DFT results

When Fe segregated at the Σ9 (114)[1-10] symmetric tilt grain boundary in bcc Mo (on a Mo site at a distance of 1.5 Å from the grain boundary plane, 1 solute atom per 0.84 nm² of boundary) is calculated with DFT (r2SCAN) (remark: this method missed its lab check), the segregation energy from a substitutional site in bulk Mo (negative if bound) is -0.30 eV.